Simulation summary

rVV10 gives B2CdO6Zr (R-3) (+2% (0001) biaxial strain) an electron effective mass m* of 0.63 m0.
GGA-PBE gives C2La6SnZn (P4/mmm) a density of states within about 0.2 eV of the Fermi energy of 0.952 states/eV per atom.